| Compound | Space group | experiment | Theory | Result |
|---|---|---|---|---|
| LaZnInSe3 | Pnma, no. 62 | - | r²SCAN+rVV10 shifted to the HSE06 gap | refractive index along the a axis at 589 nm 3.28; real part of the refractive index for E ∥ b at 589 nm 3.35; real part of the refractive index for E ∥ c at 589 nm 3.33 |
| TlSmTe2 | R-3m | - | r²SCAN+rVV10 shifted to the HSE06 gap | refractive index perpendicular to the c axis at 589 nm 3.48; real part of the refractive index for E ∥ c at 589 nm 3.52 |
| NaVTcS3 | P-1 | - | r²SCAN shifted to the HSE06 gap | principal index of refraction at λ = 589 nm with vibration direction 16° from c 2.75; refractive index at 589 nm for light polarized at 40° to a 2.95; refractive index at 589 nm for light polarized at 52° to a 2.95 |
| Rb3Ca2Br3Cl4 | Immm, no. 71 | - | r²SCAN+rVV10 shifted to the HSE06 gap | refractive index along the a axis at 589 nm 1.65; real part of the refractive index for E ∥ b at 589 nm 1.66; real part of the refractive index for E ∥ c at 589 nm 1.66 |
| C18H20N8NiO2 | P-1, no. 2 | - | r²SCAN+rVV10 shifted to the HSE06 gap | refractive index at 589 nm for light polarized at 29° to a 1.61; refractive index for 589 nm light polarised at an angle of 6° to the b-axis 1.78; principal index of refraction at λ = 589 nm with vibration direction 31° from c 1.88 |
| SrZnAsBr | R-3m, no. 166 | - | r²SCAN+rVV10 shifted to the HSE06 gap | refractive index perpendicular to the c axis at 589 nm 3.20; real part of the refractive index for E ∥ c at 589 nm 2.60 |
| FrRb2Ag3As2 | R-3m, no. 166 | - | r²SCAN+rVV10 shifted to the HSE06 gap | refractive index perpendicular to the c axis at 589 nm 3.43; real part of the refractive index for E ∥ c at 589 nm 3.20 |
| C2H8Cl2N4NiS2 | Cc | - | r²SCAN+rVV10 shifted to the HSE06 gap | real part of the refractive index for E ∥ b at 589 nm 1.71; refractive index at 589 nm nearly normal to the ab plane 1.83; refractive index at 589 nm for light polarized at 5° to a 1.90 |
| Y2BiGaS6 | P21/m | - | r²SCAN shifted to the HSE06 gap with spin–orbit coupling | refractive index at 589 nm for light polarized at 8° to a 2.70; refractive index at 589 nm nearly normal to the ab plane 2.76; real part of the refractive index for E ∥ b at 589 nm 2.91 |
| NaLiUCl6 | P-31c, no. 163 | - | r²SCAN+U shifted to the HSE06 gap | refractive index perpendicular to the c axis at 589 nm 1.76; real part of the refractive index for E ∥ c at 589 nm 1.73 |
| KFeO2 | Pbca | - | r²SCAN+U shifted to the HSE06 gap | refractive index along the a axis at 589 nm 1.88; real part of the refractive index for E ∥ b at 589 nm 1.88; real part of the refractive index for E ∥ c at 589 nm 1.89 |
| manganese dioxide (MnO2) | P4_2/m, no. 84 | MnO2 (phase not stated): refractive index 2.4; MnO2 (pyrolusite, P42/mnm): refractive index 2.4 (at 589 nm) | r²SCAN+U shifted to the HSE06 gap | refractive index perpendicular to the c axis at 589 nm 2.29; real part of the refractive index for E ∥ c at 589 nm 2.49 |
| BaAg2SiSe3S | P1, no. 1 | - | r²SCAN+rVV10 shifted to the HSE06 gap | refractive index at 589 nm for light polarized at 46° to a 2.58; refractive index for 589 nm light polarised at an angle of 51° to the b-axis 2.75; principal index of refraction at λ = 589 nm with vibration direction 56° from c 2.78 |
| C19H17Cl2PPd | P-1, no. 2 | - | r²SCAN+rVV10 shifted to the HSE06 gap | RI at 589 nm (almost normal to the bc plane) 1.80; principal index of refraction at λ = 589 nm with vibration direction 9° from c 1.93; refractive index for 589 nm light polarised at an angle of 10° to the b-axis 1.96 |
| C2H8Br3CdN | P2_1/c, no. 14 | - | r²SCAN+rVV10 shifted to the HSE06 gap | index of refraction for 589 nm light polarized perpendicular to the bc-plane 1.80; real part of the refractive index for E ∥ b at 589 nm 1.82; real part of the refractive index for E ∥ c at 589 nm 1.84 |
| Tl2Cu2SnS4 | Ibam | - | r²SCAN shifted to the HSE06 gap | refractive index along the a axis at 589 nm 3.35; real part of the refractive index for E ∥ b at 589 nm 3.84; real part of the refractive index for E ∥ c at 589 nm 3.37 |